First-principles data

With r2SCAN meta-GGA, we obtain for W substituting for Al at the Σ7 (321)[-111] symmetric tilt grain boundary in CsCl-type NiAl (most stable site, one solute atom per 0.92 nm²) a nearest Ni neighbour distance from the W solute of 2.46 Å, a nearest Al neighbour distance from the W solute of 2.70 Å, a Bader charge of the W solute of 0.35 e and a Voronoi volume of the W solute of 13.5 Å³.